DFT results

Within DFT-HSE06, CdZnTe2 in Pna21 is found to have a calculated E_g (direct) of 1.821 eV.